Formula & Space group & Functional & Vibrational Helmholtz free energy at 50 K [meV atom⁻¹] & Vibrational Helmholtz free energy at 100 K [meV atom⁻¹] & Vibrational Helmholtz free energy at 200 K [meV atom⁻¹] & Vibrational Helmholtz free energy at 298 K [meV atom⁻¹] & Vibrational Helmholtz free energy at 600 K [meV atom⁻¹] & Vibrational Helmholtz free energy at 1000 K [meV atom⁻¹] \\
\hline
K2CrCl5·H2O & Pnma & r2SCAN+U & 83 & 79 & 61 & 34 & -86 & -298 \\
monoclinic C5H4CoNO3P & P21/c, monoclinic & r2SCAN+rVV10 & 173 & 172 & 166 & 155 & 102 & -11 \\
CaZnFe(AsO$_{4}$)$_{2}$(O$_{2}$) & P$\bar{1}$ & r2SCAN+U & 71 & 70 & 60 & 43 & -45 & -215 \\
Rb$_{2}$W$_{3}$O$_{9}$(TeO$_{3}$) & P31c & DFT (r2SCAN) & 65 & 62 & 48 & 27 & -75 & -264 \\
Rb$_{2}$Te$_{2}$ & P$\bar{6}$2m & r2SCAN+rVV10 & 10 & -1 & -41 & -92 & -294 & -622 \\
Na$_{3}$SbO$_{3}$ & I$\bar{4}$3m & DFT (r2SCAN) & 50 & 48 & 36 & 15 & -90 & -286 \\
avogadrite (KBF4) & Pnma & DFT (r2SCAN) & 74 & 70 & 55 & 32 & -72 & -264 \\
Mo$_{2}$O$_{3}$ & R$\bar{3}$c & r2SCAN+U & 67 & 66 & 58 & 43 & -39 & -203 \\
Mn2Mo3O8 & P63mc & r2SCAN+U & 71 & 70 & 62 & 48 & -31 & -190 \\
CuF$_{3}$ & Im$\bar{3}$ & DFT (r2SCAN) & 57 & 55 & 46 & 28 & -65 & -246 \\
Mg$_{2}$HfO$_{4}$ & Fd$\bar{3}$m & DFT (r2SCAN) & 70 & 69 & 62 & 48 & -31 & -190 \\
TlSmTe$_{2}$ & R$\bar{3}$m & r2SCAN+rVV10 & 13 & 3 & -32 & -80 & -270 & -582 \\
Ca2ZnSnO5 & Cmc21 & DFT (r2SCAN) & 60 & 58 & 49 & 32 & -58 & -234 \\
Gd$_{2}$Mo$_{2}$O$_{7}$ & I4$_{1}$/a & r2SCAN+U & 61 & 59 & 49 & 31 & -62 & -241 \\
YCoSi2 & Cmcm & DFT (r2SCAN) & 43 & 41 & 28 & 5 & -105 & -310 \\
In$_{2}$AlVO$_{6}$ & R3 & r2SCAN+U & 69 & 68 & 61 & 47 & -32 & -193 \\
KNdW$_{2}$O$_{8}$ & C2/m & DFT (r2SCAN) & 67 & 65 & 54 & 36 & -57 & -234 \\
Na2YbGeO4 & I-42m & DFT (r2SCAN) & 57 & 55 & 43 & 23 & -77 & -266 \\
CuSe6F2 & P-1 & r2SCAN+rVV10 & 29 & 23 & -1 & -36 & -186 & -444 \\
Pd$_{3}$V$_{2}$S$_{8}$ & P$\bar{3}$m1 & r2SCAN+rVV10 & 45 & 41 & 25 & 0.0 & -118 & -332 \\
Ti6Al2C & Fm-3m & DFT (r2SCAN) & 46 & 44 & 31 & 9 & -99 & -300 \\
W$_{6}$Co$_{6}$C & Fd$\bar{3}$m & DFT (r2SCAN) & 40 & 37 & 21 & -5 & -125 & -344 \\
Fe$_{2}$V(PO$_{4}$)$_{3}$ & C2/c & r2SCAN+U & 91 & 90 & 83 & 69 & -2 & -149 \\
spinel ZnRh$_{2}$O$_{4}$ & - & DFT (r2SCAN) & 72 & 70 & 64 & 50 & -27 & -184 \\
weberite-type Ho$_{3}$TaO$_{7}$ & - & DFT (r2SCAN) & 61 & 59 & 47 & 28 & -68 & -251 \\
Fe$_{3}$OF$_{5}$ & C2/m & r2SCAN+U & 53 & 51 & 40 & 21 & -77 & -265 \\
Ba$_{2}$CuO$_{2}$F$_{2}$ & I4/mmm & DFT (r2SCAN) & 39 & 36 & 20 & -5 & -126 & -345 \\
Rb$_{2}$YBiSe$_{4}$ & P2/m & r2SCAN+rVV10 & 19 & 12 & -16 & -56 & -222 & -502 \\
Sr$_{3}$LaMn$_{2}$W$_{2}$O$_{12}$ & P1 & r2SCAN+U & 56 & 54 & 42 & 22 & -79 & -268 \\
K2Pd3Se4 & Fddd & r2SCAN+rVV10 & 24 & 18 & -7 & -43 & -198 & -463 \\
GdFe4B & P6/mmm & DFT (r2SCAN) & 45 & 43 & 30 & 7 & -102 & -305 \\
LiMnO(AsO4) & P-1 & r2SCAN+U & 78 & 78 & 71 & 58 & -15 & -165 \\